crystal  symmetry  method  remark  energy of mixing from LaCuO2 and InCuO2 in the R-3m structure [meV/atom]
rhombohedral Cu4In3LaO8  R-3m  PET-OMAD-S (machine-learned potential)  doubtful: the cell and its end members may not have kept one structure  46.51